Cr11Si5 [Pm-3m] by GGA-PBEsol (remark: doubtful) -> net spin moment 0.44 μ_B/atom
MgIrRuFeC [Pmmm] by GGA-PBEsol (remark: not the ground state) -> net spin moment 0.36 μ_B/atom
Zn$_{2}$V$_{3}$MnO$_{8}$ [R$\bar{3}$m] by GGA-PBEsol -> net spin moment 0.69 μ_B/atom
HfTi$_{2}$Cr$_{2}$N$_{5}$ [R3m], (0001) biaxial strain, ε$_{∥}$ = +2.4%, ε$_{⊥}$ = 0 by GGA-PBEsol -> net spin moment 0.50 μ_B/atom
Na$_{2}$NiCl$_{5}$ [I4mm] by HSE (remark: doubtful: it relaxed to a cell whose proportions differ from the given one's by over 8%) -> net spin moment 0.12 μ_B/atom
MnPdPtO$_{6}$ [P312] by r²SCAN -> net spin moment 0.33 μ_B/atom
TiCr$_{2}$NbO$_{8}$ [C222], pressure: 1.5 GPa by GGA-PBEsol -> net spin moment 0.42 μ_B/atom
IrCo$_{5}$ [P$\bar{6}$2m] by r2SCAN+rVV10 -> net spin moment 1.61 μ_B/atom
VPt2SSe5 [P3m1], spins alternating (0001) planes by HSE (remark: doubtful: the run may have ended in a false, metastable or unconverged electronic or spin state) -> net spin moment 0.03 μ_B/atom
Fe$_{3}$N (triiron nitride) [P6$_{3}$22], moments alternating up-down-up-down by PBEsol+SOC -> net spin moment 0.00 μ_B/atom; vs experiment: Fe3N (ε, P6322): saturation moment per atom = 1.5 μB
KTlInTiCl$_{6}$ [R3], (11$\bar{2}$0) biaxial strain, ε$_{∥}$ = +2%, ε$_{⊥}$ = 0 by GGA-PBEsol -> net spin moment 0.10 μ_B/atom
CoNi$_{4}$Al$_{5}$ [P3m1], pressure: 2 GPa by GGA-PBEsol -> net spin moment 0.11 μ_B/atom
In$_{3}$TiSn$_{2}$O$_{6}$ [C2/m], C2/m-ordered, unlike-pair fraction 67% by BEEF-vdW -> net spin moment 0.08 μ_B/atom
OsTlBr$_{6}$ [R$\bar{3}$m] by SCAN+rVV10 -> net spin moment 0.00 μ_B/atom
VPd$_{6}$In [P4/mmm], pressure: 5 GPa by TM -> net spin moment 0.09 μ_B/atom
Mo$_{3}$MnGa$_{2}$C$_{2}$ [P3m1] by BEEF-vdW -> net spin moment 0.24 μ_B/atom
PdPt$_{4}$Ni$_{3}$ [I4/mmm] by TASK (remark: doubtful) -> net spin moment 0.57 μ_B/atom
Co7Ni [Fm-3m] by BEEF-vdW -> net spin moment 1.53 μ_B/atom
Ni$_{5}$Co$_{2}$Sn [I4/mmm] by HSE03 -> net spin moment 0.89 μ_B/atom
Nb5Mo4Fe [P4/mmm] by MS-PBEl -> net spin moment 0.08 μ_B/atom
Sr2NiPd [P63/mmc] by r2SCAN+rVV10 -> net spin moment 0.07 μ_B/atom
LiFeBr2I2 [C2], +1.5% biaxial strain in the (001) plane, other dimensions held by HSEsol -> net spin moment 0.00 μ_B/atom
VMo$_{2}$S$_{4}$Te$_{2}$ [P3m1], constrained to the WMo$_{2}$S$_{4}$Te$_{2}$ lattice by HSE06+D3(BJ) -> net spin moment 0.13 μ_B/atom
IrPt$_{4}$Ag$_{3}$ [P3m1], (0001) plane strained biaxially by +1.5% by r²SCAN (remark: doubtful) -> net spin moment 0.27 μ_B/atom
In$_{2}$VF$_{6}$ [C2/m], ferromagnetic (010) sheets with alternating magnetization by HSE -> net spin moment 0.00 μ_B/atom
LaCoZn$_{6}$ [P4/mmm] by vdW-DF-cx (remark: not the ground state; doubtful) -> net spin moment 0.08 μ_B/atom
Cs$_{2}$CoF$_{5}$ [P4/mmm] by r²SCAN -> net spin moment 0.00 μ_B/atom
Hf$_{2}$ZrMoSe$_{8}$ [C2/m] by HSE (remark: doubtful: a missing or small moment may come from starting with too little spin, or none) -> net spin moment 0.00 μ_B/atom
MnCo3Pt2Ni2 [P-4m2] by PBEsol+SOC -> net spin moment 1.28 μ_B/atom
Y$_{6}$IrO$_{12}$ [R$\bar{3}$], +4.5% uniaxial strain parallel to [0001] by optPBE-vdW -> net spin moment 0.16 μ_B/atom
WCr$_{2}$PtC [P4/mmm], constrained to the WCr$_{2}$PtN lattice by SCAN -> net spin moment 0.00 μ_B/atom
MnZn [P4/mmm], constrained to the MnAl lattice by GGA-PBEsol -> net spin moment 1.41 μ_B/atom